{"formula": "W2SeTe3", "sg": "Pmc2_1", "case": "two-dimensional (2D) nanosheet, N = 2 layers", "xc": "HSE12s", "calculated direct gap E_g,dir [eV]": 1.203}
{"formula": "SrCaMgP2", "case": "(110)-oriented slab, around 8 Å in thickness, indices relative to the ordered structure's axes, outermost Ca exchanged for Ba", "xc": "hybrid DFT (HSE06)", "calculated direct gap E_g,dir [eV]": 1.217}
{"formula": "Pd2TeSe6", "sg": "P-31m", "case": "(11-20) surface, 13.4 Å film", "xc": "HSE12s", "calculated direct gap E_g,dir [eV]": 0.943}
{"formula": "Ca3InN3", "sg": "P6_3/m", "case": "(0001) slab, 5.0 Å thick film", "xc": "hybrid DFT (HSE06)", "calculated direct gap E_g,dir [eV]": 1.928}
{"formula": "CsVCl6", "sg": "C2/m", "case": "(010) surface, 6.9 Å film", "xc": "DFT (PBEsol)", "calculated direct gap E_g,dir [eV]": 0.952}
{"formula": "BiPO4", "sg": "Cmcm", "case": "(100) slab, 3.5 Å thick film", "xc": "HSEsol", "calculated direct gap E_g,dir [eV]": 4.782}
{"formula": "Cu2CrS4", "sg": "P-42m", "case": "two-dimensional (2D) nanosheet, 1 monolayer", "xc": "HISS", "calculated direct gap E_g,dir [eV]": 1.927}
{"formula": "Ti2Pt3S5Se5", "sg": "Cm", "case": "sheet, 2 layers", "xc": "HSE06+D3(BJ)", "calculated direct gap E_g,dir [eV]": 0.841}